Formula, Space group, System, Method, Remark, Result
MgCuZn2O4, I-42m, at 6 GPa, GGA-PBEsol, -, mean density of states in a window of roughly ±0.2 eV centred on E_F 0.614 states/eV per atom; spin polarization near the Fermi level -94.44 %; maximum atom-resolved spin moment 0.558 Bohr magnetons
Sn2Si5C, P3m1, -, vdW-DF-cx, -, mean density of states in a window of roughly ±0.2 eV centred on E_F 0.260 states/eV per atom
Hf7Ru, I4/mmm, -, MACE-MPA-0 (machine-learned potential), doubtful: it relaxed to a cell whose proportions differ from the given one's by over 8%; without LO-TO splitting, highest optical phonon frequency at Γ 133 cm^-1
double perovskite MgLa2GeO6, -, -3% biaxial strain in the (0001) plane, r²SCAN, doubtful: two programs disagree under PBEsol, strain energy E_s 25.96 meV per atom
NaAgZnSnS4, I-4, "+3% biaxial strain in the (100) plane, other dimensions held", HSE06, -, calculated VBM–CBM gap 1.94 eV
Nb3Ru2Mo3, Immm, -, r²SCAN+rVV10, -, mean density of states in a window of roughly ±0.2 eV centred on E_F 0.986 states/eV per atom
PdSi, C2/m, -, r²SCAN, -, bulk elastic modulus 158 GPa
AgCdHgBSe4, I-4, +1% uniaxial strain along [100], r²SCAN, -, V/N 24.1 Å^3/atom
MoCo2Pt, I4/mmm, at 5 GPa, r²SCAN, -, calculated VBM–CBM gap 0.00 eV
Nb4AlGa, Cmmm, -, LDA, -, mean density of states in a window of roughly ±0.2 eV centred on E_F 0.992 states/eV per atom
Mg2Sc6O, Fm-3m, -, HSE12s, -, V/N 21.0 Å^3/atom
C7H3F2Bi, P21/m, -, r²SCAN+D3(BJ), -, V/N 13.3 Å^3/atom